DFT results

formula, theory, remark, energy difference between the substitutional Zr–vacancy pair on Rh sites and the most stable state of Zr there [eV]
intergranular diffusion of Zr along the Σ5 (310)[001] symmetrical tilt boundary in fcc Rh, GGA-PBEsol, the same calculation in r2SCAN missed its lab check; may depend on the cell's width, 1.32